When Ti on GaP(001) is calculated with r²SCAN, the specific interfacial energy is -1.70 J/m^2.

We ran r²SCAN+rVV10 on a film of monoclinic TaSb2(10-1) on trigonal ZrS2(0001) and found that its minimum atom–atom distance between film and substrate is 3.06 angstrom and its interface dipole is -0.58 eV.

When a Hg0.625Cd0.375S0.3125Se0.6875/ZnTe heterostructure (substrate: CdS0.75Te0.25(001)) is calculated with HSE06 with spin–orbit coupling, the CBO (ZnTe relative to Hg0.625Cd0.375S0.3125Se0.6875) is 2.071 eV, the VBO (Hg0.625Cd0.375S0.3125Se0.6875 relative to ZnTe) is -0.533 eV, the calculated energy gap of Hg0.625Cd0.375S0.3125Se0.6875 is 0.464 eV and the calculated energy gap of ZnTe is 2.001 eV.

We ran r²SCAN+rVV10 on a film of fluorite CaF2(110) on rutile RuO2(100) (remark: an idealized interface; this method failed its lab check) and found that its ion-relaxed inverse interfacial capacitance Ci⁻¹ is 3.9 m²/F and its added EOT (electronic + ionic response) is 1.3 angstrom.

We ran r²SCAN+rVV10 on a film of orthorhombic NiSi(011) on trigonal ZrSe2(0001) (remark: this method failed a lab check: work of separation) and found that its interface separation energy is 0.72 J/m^2.

We ran r²SCAN+rVV10 on Mg(0001)/Si3N4(10−10) (β-silicon nitride structure) and found that its equilibrium interfacial distance d0 is 1.71 angstrom.

We ran r²SCAN+rVV10 with HSE06 band edges on CrB-type TaB(010)/orthorhombic BaTiO3(100) (remark: this method failed a lab check: a barrier's change between two metals on one substrate) and found that its Schottky barrier Φn is 0.22 eV and its Schottky barrier Φp is 3.30 eV.

We ran r²SCAN with HSE06 band edges on a film of Ir on CdS(000-1) (remark: this method failed a lab check: a barrier's change between two contacts on one III–V crystal; this method failed a lab check: a barrier's change between two nitrides or other such compounds on Si or Ge) and found that its Schottky barrier Φn is 0.46 eV and its Schottky barrier Φp is 1.70 eV.

We ran r²SCAN+rVV10 on a film of orthorhombic Si2N2O(110) on orthorhombic AlGaN2(010) [wurtzite (10-10)] and found that its interface separation energy is 1.74 J/m^2, its minimum atom–atom distance between film and substrate is 1.77 angstrom and its interface dipole is 0.60 eV.

When P4/nmm SrHBr(001) on I4/mmm OsAl2(001) is calculated with r²SCAN+rVV10 with HSE06 band edges, the VBO (SrHBr relative to OsAl2) is -2.97 eV and the CBO (SrHBr relative to OsAl2) is 0.77 eV.

We ran r²SCAN+rVV10 with HSE06 band edges on monoclinic Y2SiO5(20-1) covered by triclinic Te3SeO8(001) and found that its VBO (Te3SeO8 relative to Y2SiO5) is 0.44 eV and its CBO (Te3SeO8 relative to Y2SiO5) is -2.20 eV.

When cubic CdTe(110) covered by orthorhombic InOF(011) is calculated with r²SCAN+rVV10 with HSE06 band edges, the VBO (InOF relative to CdTe) is -2.48 eV and the CBO (InOF relative to CdTe) is -0.62 eV.

We ran HSE06 on tetragonal CuAlSe2(110) covered by tetragonal Ga2AsP(112) [zincblende (110)], lattice match 2 (remark: not checked against measurements) and found that its VBO (Ga2AsP relative to CuAlSe2) is 0.38 eV and its CBO (Ga2AsP relative to CuAlSe2) is -0.17 eV.

When a film of tetragonal CdGeAs2(110) on tetragonal CuInSe2(110) is calculated with r²SCAN+rVV10, the interface separation work (W_sep) is 1.18 J/m^2, the d_min across the interface is 2.36 angstrom and the interface dipole is -0.12 eV.

We ran r²SCAN with hybrid band edges on the GaN/amorphous Ba0.7Zr0.3O1.3 interface (remark: a learned potential made the glass) and found that its valence band offset (barrier for holes) is 0.427 eV.

We ran r²SCAN with HSE06 band edges on Ta5Sb4 on Ge(110) (remark: this method failed its lab check) and found that its Schottky barrier Φn is 0.60 eV and its Schottky barrier Φp is 0.05 eV.

When Sb substituting for Ge or Si at the Si0.5Ge0.5/Si(111) heterointerface (areal density 1.95 × 10¹⁴ cm⁻²) is calculated with r²SCAN (remark: the alloy is an ordered stand-in), the energy at the Ge site in bulk Si0.5Ge0.5 relative to the main interface site is 0.07 eV.

We ran r²SCAN+rVV10 with HSE06 band edges on triclinic HfZrO4(001) [baddeleyite (001)] covered by tetragonal SnO(001) and found that its VBO (SnO relative to HfZrO4) is 3.12 eV and its CBO (SnO relative to HfZrO4) is -2.00 eV.

When P6/mmm AlB2(0001) on Pnma YF3(010) is calculated with r²SCAN+rVV10 (remark: this method failed a lab check: work of separation), the interface separation energy is 0.28 J/m^2.

We ran HSE06 on B in place of Si at the interface of SiO2 on Si(001), graded model (1.69×10¹⁴ per cm²) (remark: a nearly equal site gives another shift; an idealized interface; this method failed its lab check) and found that its solute segregation energy ΔE_seg referenced to a bulk-like site in Si is -0.05 eV.

When orthorhombic RuB2(100)/hexagonal BN(0001) is calculated with r²SCAN+rVV10 with HSE06 band edges (remark: this method failed a lab check: a barrier's change between two metals on one substrate), the Schottky barrier Φn is 3.26 eV and the Schottky barrier Φp is 2.25 eV.

When AlSb/Zn0.9375Cd0.0625Te on AlSb(110) is calculated with HSE06 with spin–orbit coupling (remark: this method failed a lab check: barrier for electrons), the CBO (Zn0.9375Cd0.0625Te relative to AlSb) is -0.107 eV.

We ran dielectric-dependent PBE0 on the MoTe2 monolayer/amorphous Ca0.6Al0.4O1.2 interface (remark: a learned potential made the glass; this method failed its lab check) and found that its calculated insulator bandgap Eg is 5.993 eV.

We ran r²SCAN+rVV10 on a film of hexagonal Mg(10-10) on TiO2(101) [I4_1/amd] (remark: this method failed a lab check: work of separation) and found that its interface separation energy is 1.42 J/m^2.

We ran r²SCAN on a film of NbPt2 on AlN(10-10) and found that its specific interfacial energy is 2.39 J/m^2.

We ran r²SCAN with HSE06 band edges on NbB on InAlAs2(001) (remark: this method failed its lab check) and found that its Schottky barrier Φn is 0.56 eV and its Schottky barrier Φp is 0.80 eV.

When a film of hexagonal Ti5Si3(10-11) on rhombohedral CuRhO2(10-14) is calculated with r²SCAN+rVV10, the minimum atom–atom distance between film and substrate is 1.70 angstrom.

We ran r²SCAN+rVV10 with HSE06 band edges on monoclinic HfSe3(001) covered by cubic K2Se(111) and found that its VBO (K2Se relative to HfSe3) is 0.41 eV and its CBO (K2Se relative to HfSe3) is 2.54 eV.

We ran r²SCAN with HSE06 band edges on a film of RhPb on 4H-SiC(0001) (remark: this method failed its lab check) and found that its Schottky barrier Φn is 0.86 eV and its Schottky barrier Φp is 2.27 eV.

When the Na2Sn(OH)6 bilayer is calculated with r²SCAN+rVV10 (remark: this method failed a lab check: normal stiffness), the out-of-plane interlayer force constant per unit area is 124.8 GPa/nm.

We ran r²SCAN+rVV10 on a film of cubic TiCoSb(110) on c-BN(110) and found that its interface separation energy is 1.25 J/m^2, its minimum atom–atom distance between film and substrate is 1.89 angstrom and its interface dipole is -1.27 eV.

When a film of bcc Nb(111) on triclinic Fe3Al2Si3(001) is calculated with r²SCAN+rVV10, the minimum atom–atom distance between film and substrate is 2.45 angstrom and the interface dipole is -0.64 eV.